Q: What does r²SCAN molecular dynamics give for the recoil ejection of Hf from the surface of hydroxylated monoclinic HfO2(001), with 7.6 bridging OH per nm², then modified (OH replaced by F: 5.7 per nm²) (kick along the outward normal to the Hf atom, which has 4 Hf-O and 2 Hf-F bonds to the surface and lies 1.16 Å below the highest atom, 1.06 nm² cell at 0 K, one trajectory after a recoil of 21.52 eV) (remark: may be off, as the trajectory didn't conserve energy well)?
A: The angle of its flight from the normal (as the HfF2O comes clear) is 16 degrees, the kinetic energy of its lateral motion (as the HfF2O comes clear) is 0.31 eV, the kinetic energy of its rotation and vibration (as the HfF2O comes clear) is 2.55 eV, the kinetic energy of the slab (as the HfF2O comes clear) is 2.52 eV and the largest displacement in the slab (as the HfF2O comes clear) is 3.97 Å.